Simulation summary

Within WC, trigonal BaGaSn₄ in P3m1, trigonal (remark: doubtful) is found to have a N(E) within ~0.4 eV of E_F of 0.470 states/eV per atom.
Within DFT-LDA, MoW3Te8 in Pm is found to have a N(E) within ~0.4 eV of E_F of 0.305 states/eV per atom.
PtNiAl2 in I4/mmm was studied in DFT-LDA, where its N(E) within ~0.4 eV of E_F equals 0.405 states/eV per atom.
Within RPBE, monoclinic Ti₂PtNiSi₄ in Pm, monoclinic is found to have a N(E) within ~0.4 eV of E_F of 0.458 states/eV per atom.
A bismuth substitutional on germanium (Bi_Ge) (site 3 of 6) in monoclinic Sc₅Ta₅Ge₆ in Pm, monoclinic (16.7% Bi-doped) was studied in GGA-PBE, where its N(E) within ~0.4 eV of E_F equals 0.710 states/eV per atom.
Within GGA-PBEsol, a neutral vacant hafnium site (Va_Hf) in tetragonal Hf₂TiN₃ in I4/mmm, tetragonal (30-site supercell) is found to have a N(E) within ~0.4 eV of E_F of 0.283 states/eV per atom.
trigonal TaSnSe₄ in P3̄m1, trigonal was studied in GGA-PBE, where its N(E) within ~0.4 eV of E_F equals 0.313 states/eV per atom.
Within GGA-PBE, tetragonal CSi₃ in P4̄m2, tetragonal is found to have a N(E) within ~0.4 eV of E_F of 0.146 states/eV per atom.
A silicon substitutional on gallium (Si_Ga) in tetragonal Ta₃Ga₂ in P4/mbm, tetragonal (25% Si-doped) was studied in r2SCAN meta-GGA, where its N(E) within ~0.4 eV of E_F equals 0.294 states/eV per atom.
Within r2SCAN+rVV10, Ni substituting for Si in Ta2Si in I4/mcm (1 in 8) is found to have a N(E) within ~0.4 eV of E_F of 0.522 states/eV per atom.
Neutral chromium on the platinum site (Cr_Pt) in A15 Cr₃Pt (32-site supercell) was studied in GGA-PBEsol, where its N(E) within ~0.4 eV of E_F equals 1.296 states/eV per atom, its spin polarization P close to the Fermi level equals -0.09 % and its maximum local spin moment equals 0.026 Bohr magnetons.
Within PBE+D2, a tin substitutional on titanium (Sn_Ti) in trigonal TiMoS₂Te₂ in P3m1, trigonal (1-in-4 replacement) is found to have a N(E) within ~0.4 eV of E_F of 0.392 states/eV per atom.
Within GGA-PBEsol, Heusler Ni2MnSb in Fm-3m is found to have a N(E) within ~0.4 eV of E_F of 0.589 states/eV per atom, a spin polarization P close to the Fermi level of -12.69 % and a maximum local spin moment of 3.570 Bohr magnetons.
A neutral vacant palladium site (Va_Pd) in monoclinic IrPt₂PdSi₄ in Pm, monoclinic (+2% biaxial strain in the (001) plane of the ordered structure, 32-atom supercell) was studied in rVV10, where its N(E) within ~0.4 eV of E_F equals 0.259 states/eV per atom.
An aluminum substitutional on silicon (Al_Si) (next to 6 Co and 3 Pd) in hexagonal CoPdSi in P6̄2m, hexagonal (1-in-9 replacement) was studied in GGA-PBEsol, where its N(E) within ~0.4 eV of E_F equals 0.809 states/eV per atom, its spin polarization P close to the Fermi level equals -31.68 % and its maximum local spin moment equals 0.633 Bohr magnetons.
Neutral aluminum on the magnesium site (Al_Mg) in cubic MgAl₂ in Fd3̄m, cubic (48-site supercell) was studied in GGA-PBE, where its N(E) within ~0.4 eV of E_F equals 0.388 states/eV per atom.